{"compound": "orthorhombic (Pca2_1) Hf0.5Zr0.5O2(001) ferroelectric capacitor with Ta-terminated TaN(111) electrodes at zero bias", "system": "abrupt monodomain MFM stack, ordered alloy of 8 cation layers, rs-TaN strained to the ferroelectric's lattice, P with respect to cubic fluorite", "method": "r2SCAN+rVV10", "remark": "the same calculation in HSE06 missed its lab check; an electrode reconstructed", "electron barrier (interface that the polarization points away from) [eV]": 1.08, "electron barrier (interface that the polarization points toward) [eV]": 1.73, "hole barrier (interface that the polarization points away from) [eV]": 3.55, "hole barrier (interface that the polarization points toward) [eV]": 2.90}